an isolated pair of neutral O and Mg atoms (lowest electronic state found, relative to the separate atoms) was studied in scalar-relativistic CCSD(T) (remark: not checked against measurements), where its potential energy of interaction with the atoms 0.35 Å apart equals 705.8 eV, its potential energy of interaction with the atoms 0.4 Å apart equals 496.0 eV, its potential energy of interaction with the atoms 0.45 Å apart equals 355.0 eV, its potential energy of interaction with the atoms 0.5 Å apart equals 258.9 eV, its potential energy of interaction with the atoms 0.6 Å apart equals 145.8 eV and its potential energy of interaction with the atoms 0.7 Å apart equals 88.65 eV.

an isolated system of one neutral argon atom and one neutral lutetium atom (lowest-lying state found, measured from the free-atom dissociation limit) was studied in scalar-relativistic Hartree-Fock (remark: not checked against measurements), where its potential energy of interaction with the atoms 0.3 Å apart equals 7451.2 eV, its potential energy of interaction with the atoms 0.35 Å apart equals 4969.5 eV, its potential energy of interaction with the atoms 0.4 Å apart equals 3436.6 eV, its potential energy of interaction with the atoms 0.45 Å apart equals 2416.0 eV, its potential energy of interaction with the atoms 0.5 Å apart equals 1724.1 eV and its potential energy of interaction with the atoms 0.6 Å apart equals 939.8 eV.

Within scalar-relativistic MP2, an isolated pair of neutral Zr and In atoms (lowest electronic state found, relative to the separate atoms) (remark: not checked against measurements) is found to have a potential energy of interaction with the atoms 0.3 Å apart of 11479.5 eV, a potential energy of interaction with the atoms 0.35 Å apart of 7896.8 eV, a potential energy of interaction with the atoms 1.1 Å apart of 147.9 eV, a potential energy of interaction with the atoms 1.2 Å apart of 99.33 eV, a potential energy of interaction with the atoms 1.3 Å apart of 67.45 eV and a potential energy of interaction with the atoms 1.4 Å apart of 46.07 eV.

the Ar + Ar system (two neutral atoms in free space) (lowest-lying state found, measured from the free-atom dissociation limit) was studied in scalar-relativistic PBE0 (remark: the same calculation in r2SCAN missed its lab check on noble gases' repulsion below 80 eV), where its potential energy of interaction with the atoms 2.8 Å apart equals 0.249 eV, its potential energy of interaction with the atoms 3 Å apart equals 0.111 eV and its potential energy of interaction with the atoms 3.25 Å apart equals 0.036 eV.

Within scalar-relativistic CCSD(T), an isolated system of one neutral argon atom and one neutral calcium atom (lowest-lying state found, measured from the free-atom dissociation limit) (remark: not checked against measurements) is found to have a potential energy of interaction with the atoms 1.8 Å apart of 6.674 eV, a potential energy of interaction with the atoms 2 Å apart of 3.349 eV, a potential energy of interaction with the atoms 2.2 Å apart of 1.739 eV, a potential energy of interaction with the atoms 2.4 Å apart of 0.971 eV, a potential energy of interaction with the atoms 2.6 Å apart of 0.595 eV and a potential energy of interaction with the atoms 2.8 Å apart of 0.395 eV.

Within scalar-relativistic ωB97M-V, an isolated system of one neutral argon atom and one neutral technetium atom (lowest-lying state found, measured from the free-atom dissociation limit) (remark: not checked against measurements) is found to have a potential energy of interaction with the atoms 0.6 Å apart of 810.5 eV, a potential energy of interaction with the atoms 0.7 Å apart of 495.3 eV, a potential energy of interaction with the atoms 0.8 Å apart of 306.6 eV, a potential energy of interaction with the atoms 0.9 Å apart of 188.1 eV, a potential energy of interaction with the atoms 1 Å apart of 118.9 eV and a potential energy of interaction with the atoms 1.1 Å apart of 77.50 eV.

an isolated system of one neutral helium atom and one neutral yttrium atom (lowest-lying state found, measured from the free-atom dissociation limit) was studied in scalar-relativistic Hartree-Fock (remark: not checked against measurements), where its potential energy of interaction with the atoms 1.3 Å apart equals 7.971 eV, its potential energy of interaction with the atoms 1.4 Å apart equals 5.453 eV, its potential energy of interaction with the atoms 1.5 Å apart equals 3.744 eV, its potential energy of interaction with the atoms 1.6 Å apart equals 2.599 eV, its potential energy of interaction with the atoms 1.8 Å apart equals 1.343 eV and its potential energy of interaction with the atoms 2 Å apart equals 0.799 eV.

an isolated system of one neutral copper atom and one neutral ruthenium atom (lowest-lying state found, measured from the free-atom dissociation limit) was studied in scalar-relativistic r²SCAN (remark: not checked against measurements), where its potential energy of interaction with the atoms 0.3 Å apart equals 8116.7 eV, its potential energy of interaction with the atoms 0.35 Å apart equals 5455.0 eV, its potential energy of interaction with the atoms 0.4 Å apart equals 3775.1 eV, its potential energy of interaction with the atoms 0.45 Å apart equals 2698.7 eV, its potential energy of interaction with the atoms 0.5 Å apart equals 1983.2 eV and its potential energy of interaction with the atoms 0.6 Å apart equals 1043.1 eV.

an isolated system of one neutral potassium atom and one neutral rubidium atom (lowest-lying state found, measured from the free-atom dissociation limit) was studied in scalar-relativistic r²SCAN (remark: not checked against measurements), where its potential energy of interaction with the atoms 0.6 Å apart equals 750.1 eV, its potential energy of interaction with the atoms 0.7 Å apart equals 473.1 eV, its potential energy of interaction with the atoms 0.8 Å apart equals 313.5 eV, its potential energy of interaction with the atoms 0.9 Å apart equals 211.3 eV, its potential energy of interaction with the atoms 1 Å apart equals 142.8 eV and its potential energy of interaction with the atoms 1.1 Å apart equals 99.18 eV.

Within scalar-relativistic LDA, an isolated system of one neutral germanium atom and one neutral rubidium atom (lowest-lying state found, measured from the free-atom dissociation limit) (remark: not checked against measurements) is found to have a potential energy of interaction with the atoms 0.7 Å apart of 589.9 eV, a potential energy of interaction with the atoms 0.8 Å apart of 348.0 eV, a potential energy of interaction with the atoms 0.9 Å apart of 217.9 eV, a potential energy of interaction with the atoms 1 Å apart of 142.3 eV, a potential energy of interaction with the atoms 1.1 Å apart of 94.95 eV and a potential energy of interaction with the atoms 1.2 Å apart of 63.90 eV.

Within scalar-relativistic MP2, an isolated system of one neutral sodium atom and one neutral nickel atom (lowest-lying state found, measured from the free-atom dissociation limit) (remark: not checked against measurements) is found to have a potential energy of interaction with the atoms 1.8 Å apart of 0.637 eV, a potential energy of interaction with the atoms 2 Å apart of -0.554 eV and a potential energy of interaction with the atoms 2.2 Å apart of -1.122 eV.

Within scalar-relativistic LDA, an isolated system of one neutral sodium atom and one neutral potassium atom (lowest-lying state found, measured from the free-atom dissociation limit) (remark: not checked against measurements) is found to have a potential energy of interaction with the atoms 1.5 Å apart of 9.132 eV, a potential energy of interaction with the atoms 1.6 Å apart of 6.209 eV, a potential energy of interaction with the atoms 1.8 Å apart of 2.912 eV, a potential energy of interaction with the atoms 2 Å apart of 1.345 eV, a potential energy of interaction with the atoms 2.2 Å apart of 0.509 eV and a potential energy of interaction with the atoms 2.4 Å apart of -0.001 eV.

Within scalar-relativistic ωB97M-V, an isolated system of one neutral chlorine atom and one neutral antimony atom (lowest-lying state found, measured from the free-atom dissociation limit) (remark: not checked against measurements) is found to have a potential energy of interaction with the atoms 1.2 Å apart of 66.87 eV, a potential energy of interaction with the atoms 1.3 Å apart of 44.40 eV, a potential energy of interaction with the atoms 1.4 Å apart of 28.58 eV, a potential energy of interaction with the atoms 1.5 Å apart of 17.58 eV, a potential energy of interaction with the atoms 1.6 Å apart of 10.06 eV and a potential energy of interaction with the atoms 1.8 Å apart of 1.664 eV.

Within scalar-relativistic CCSD(T), an isolated system of one neutral copper atom and one neutral palladium atom (lowest-lying state found, measured from the free-atom dissociation limit) (remark: not checked against measurements; less sure, as one determinant describes the pair poorly) is found to have a potential energy of interaction with the atoms 1.3 Å apart of 33.17 eV and a potential energy of interaction with the atoms 1.8 Å apart of 1.581 eV.

Within scalar-relativistic LDA, an isolated pair of neutral O and Nb atoms (lowest electronic state found, relative to the separate atoms) (remark: not checked against measurements) is found to have a potential energy of interaction with the atoms 0.45 Å apart of 903.5 eV, a potential energy of interaction with the atoms 0.5 Å apart of 671.0 eV, a potential energy of interaction with the atoms 0.6 Å apart of 380.3 eV, a potential energy of interaction with the atoms 0.7 Å apart of 212.3 eV, a potential energy of interaction with the atoms 0.8 Å apart of 116.1 eV and a potential energy of interaction with the atoms 0.9 Å apart of 62.19 eV.

an isolated system of one neutral chromium atom and one neutral copper atom (lowest-lying state found, measured from the free-atom dissociation limit) was studied in scalar-relativistic ωB97M-V (remark: not checked against measurements), where its potential energy of interaction with the atoms 2 Å apart equals -0.715 eV and its potential energy of interaction with the atoms 2.2 Å apart equals -1.356 eV.

Within scalar-relativistic r²SCAN, an isolated system of one neutral calcium atom and one neutral iridium atom (lowest-lying state found, measured from the free-atom dissociation limit) (remark: not checked against measurements; lacks spin-orbit coupling, which matters here) is found to have a potential energy of interaction with the atoms 1 Å apart of 137.5 eV, a potential energy of interaction with the atoms 1.1 Å apart of 84.03 eV, a potential energy of interaction with the atoms 1.2 Å apart of 50.86 eV, a potential energy of interaction with the atoms 1.3 Å apart of 29.88 eV, a potential energy of interaction with the atoms 1.4 Å apart of 16.62 eV and a potential energy of interaction with the atoms 1.5 Å apart of 8.389 eV.

an isolated system of one neutral nickel atom and one neutral cesium atom (lowest-lying state found, measured from the free-atom dissociation limit) was studied in scalar-relativistic ωB97M-V (remark: not checked against measurements), where its potential energy of interaction with the atoms 2.2 Å apart equals 0.030 eV.

Within scalar-relativistic PBE0, an isolated system of one neutral indium atom and one neutral gold atom (lowest-lying state found, measured from the free-atom dissociation limit) (remark: not checked against measurements) is found to have a potential energy of interaction with the atoms 0.4 Å apart of 8461.3 eV, a potential energy of interaction with the atoms 0.45 Å apart of 5895.7 eV, a potential energy of interaction with the atoms 0.5 Å apart of 4246.7 eV, a potential energy of interaction with the atoms 0.6 Å apart of 2362.8 eV, a potential energy of interaction with the atoms 0.7 Å apart of 1362.3 eV and a potential energy of interaction with the atoms 0.8 Å apart of 806.7 eV.

an isolated system of one neutral beryllium atom and one neutral ruthenium atom (lowest-lying state found, measured from the free-atom dissociation limit) was studied in scalar-relativistic MP2 (remark: not checked against measurements), where its potential energy of interaction with the atoms 1.5 Å apart equals 0.050 eV, its potential energy of interaction with the atoms 1.6 Å apart equals -1.181 eV and its potential energy of interaction with the atoms 1.8 Å apart equals -2.193 eV.

an isolated system of one neutral arsenic atom and one neutral tin atom (lowest-lying state found, measured from the free-atom dissociation limit) was studied in scalar-relativistic LDA (remark: not checked against measurements), where its potential energy of interaction with the atoms 0.7 Å apart equals 792.8 eV, its potential energy of interaction with the atoms 0.8 Å apart equals 484.2 eV, its potential energy of interaction with the atoms 0.9 Å apart equals 294.1 eV, its potential energy of interaction with the atoms 1 Å apart equals 179.9 eV, its potential energy of interaction with the atoms 1.1 Å apart equals 112.0 eV and its potential energy of interaction with the atoms 1.2 Å apart equals 70.75 eV.

Within scalar-relativistic Hartree-Fock, an isolated system of one neutral argon atom and one neutral platinum atom (lowest-lying state found, measured from the free-atom dissociation limit) (remark: not checked against measurements; lacks spin-orbit coupling, which matters here) is found to have a potential energy of interaction with the atoms 1 Å apart of 146.1 eV, a potential energy of interaction with the atoms 1.1 Å apart of 93.74 eV, a potential energy of interaction with the atoms 1.2 Å apart of 61.23 eV, a potential energy of interaction with the atoms 1.3 Å apart of 40.31 eV, a potential energy of interaction with the atoms 1.4 Å apart of 26.54 eV and a potential energy of interaction with the atoms 1.5 Å apart of 17.43 eV.

an isolated system of one neutral scandium atom and one neutral niobium atom (lowest-lying state found, measured from the free-atom dissociation limit) was studied in scalar-relativistic Hartree-Fock (remark: not checked against measurements), where its potential energy of interaction with the atoms 0.25 Å apart equals 9079.4 eV, its potential energy of interaction with the atoms 0.3 Å apart equals 6019.7 eV, its potential energy of interaction with the atoms 0.35 Å apart equals 4128.8 eV, its potential energy of interaction with the atoms 0.4 Å apart equals 2848.9 eV, its potential energy of interaction with the atoms 0.45 Å apart equals 2040.1 eV and its potential energy of interaction with the atoms 0.5 Å apart equals 1507.0 eV.

Within scalar-relativistic r²SCAN, an isolated system of one neutral phosphorus atom and one neutral scandium atom (lowest-lying state found, measured from the free-atom dissociation limit) (remark: not checked against measurements) is found to have a potential energy of interaction with the atoms 1.6 Å apart of 3.292 eV, a potential energy of interaction with the atoms 1.8 Å apart of -1.087 eV and a potential energy of interaction with the atoms 2 Å apart of -2.838 eV.